Calculated properties

- Zr2Ni2GaBi intermetallic (I-42d): r²SCAN m_h* (ab plane) 1.1 m0, effective hole mass along the crystallographic c axis 1.1 m0
- sodium molybdenum arsenide Na6MoAs4 (P6_3mc): r²SCAN+rVV10 m_h* (ab plane) 2.1 m0, effective hole mass along the crystallographic c axis 1.2 m0